With optB86b-vdW, we obtain for a stack of two identically oriented CdBr2 monolayers in the AbC BcA arrangement (anion positions in capital letters, lowest atomic plane first) (remark: not checked against measurements) an interlayer shear mode frequency in the rigid-layer approximation of 12.7 1/cm and an interlayer breathing mode frequency in the rigid-layer approximation of 25.9 1/cm. With optB86b-vdW, we obtain for a bilayer of H-WSeTe (Te-W-Se from the bottom) on H-WSeTe (Se-W-Te from the bottom) in AbA BaB stacking (anion positions in capital letters, lowest atomic plane first) (remark: not checked against measurements) an interlayer shear mode frequency in the rigid-layer approximation of 17.5 1/cm and an interlayer breathing mode frequency in the rigid-layer approximation of 24.6 1/cm.